Computed values

1. HgTiO3 (space group R-3c): DFT-r2SCAN bulk modulus 205 GPa